Computed values

Compound; Case; Method; Remark; Result
Si-O bond-breaking step in wet etching of low-k SiCOH (modeled by the Si(OSiH₃)₂(CH₃)-OSiH₃ cluster) by HF in water; plus 3 explicit H2O, etchant conc. 1 M, proceeding associatively; DLPNO-CCSD(T)/CBS//B3LYP-D4 plus ωB97M-V/SMD solvation; this method missed its lab check; "Gibbs energy of the reactant complex relative to the separated reactants (25 °C) 34.7 kJ/mol; Gibbs energy of the first transition state relative to the separated reactants (Si-F forms and 2 H transfers, 25 °C) 87.1 kJ/mol; Gibbs energy of the intermediate relative to the separated reactants (adduct, 25 °C) 77.7 kJ/mol; Gibbs energy of the product complex relative to the separated reactants (25 °C) 25.9 kJ/mol"
the aqueous cleavage of the Si-N bond of Si(NH2)3-N(SiH3)2 (a cluster model of silicon nitride) by HF with H3O⁺; 3 further explicit waters, etchant at 1 mol/L, its parts already together, associative path; PBE0-D3(BJ)/SMD//B3LYP-D4; this method missed its lab check; "Gibbs energy of the reactant complex relative to the separated reactants (25 °C) -31.7 kJ/mol; Gibbs energy of the first transition state relative to the separated reactants (Si-O forms, 25 °C) -22.2 kJ/mol; Gibbs energy of the first intermediate relative to the separated reactants (adduct, 25 °C) -40.8 kJ/mol; Gibbs energy of the second intermediate relative to the separated reactants (adduct, 25 °C) -91.9 kJ/mol; Gibbs energy of the third intermediate relative to the separated reactants (adduct, 25 °C) -87.3 kJ/mol; Gibbs energy of the fourth transition state relative to the separated reactants (Si-F forms, 25 °C) -55.4 kJ/mol"
Ge–Ge bond cleavage by water in the Ge cluster model Ge(GeH₃)₂(OH)-GeH₃ in the aqueous phase; 3 additional explicit water molecules, pure water, direct pathway without an adduct; PBE0-D3(BJ)/SMD//B3LYP-D4; this method missed its lab check; "Gibbs energy of the reactant complex relative to the separated reactants (25 °C) 9.3 kJ/mol; Gibbs energy of the intermediate relative to the separated reactants (with the bond broken and a new group on the center, 25 °C) 126.8 kJ/mol; Gibbs energy of the product complex relative to the separated reactants (25 °C) 26.8 kJ/mol"
HF₂⁻ attack on Zn(OH)(H₂O)₂–OIn(OH)₂(H₂O) with Zn–O bond rupture in water (molecular model of indium, gallium, zinc or tin oxides such as IGZO or ITO); 3 additional explicit waters, etchant concentration 1 mol/L, via initial coordination of the entering group to the metal; ωB97M-V/SMD//B3LYP-D4; "this method missed its lab check; includes the metal's uptake of water; the metal may hold too few waters; forms with a further bridge, which can be much lower, were left out"; "Gibbs energy of the reactant complex relative to the separated reactants (25 °C) -25.5 kJ/mol; Gibbs energy of the first transition state relative to the separated reactants (Zn-F forms, 25 °C) 1.4 kJ/mol; Gibbs energy of the first intermediate relative to the separated reactants (with the bond whole and a new group other than water on the metal, 25 °C) -38.9 kJ/mol; Gibbs energy of the second transition state relative to the separated reactants (Zn-F forms, 25 °C) -23.9 kJ/mol; Gibbs energy of the second intermediate relative to the separated reactants (with the bond whole and a new group other than water on the metal, 25 °C) -32.3 kJ/mol; Gibbs energy of the third transition state relative to the separated reactants (Zn-O breaks, 25 °C) -2.5 kJ/mol"